Simulation summary

According to PBEsol0+SOC, Cd4HgSe5 (space group R3m) has a calculated smallest direct gap of 1.384 eV. At the Stillinger-Weber (force field) level, ordered Zn0.25Hg0.75Te (space group Amm2) shows a lowest optical phonon at the zone centre (negative if imaginary) of 17.30 cm⁻¹.